{"formula": "diamond cubic silicon", "sg": "Fd3̄m", "case": "cadmium at an interstitial site, q = +1, S = 1/2, approximately T_d symmetry", "xc": "PBEsol on HSE06 geometries", "remark": "this charge is never the stable one; probably depends on the cell's size", "combined contribution of all cadmium atoms to the net spin magnetisation [electrons]": 0.12, "combined contribution of all silicon atoms to the net spin magnetisation [electrons]": 0.88}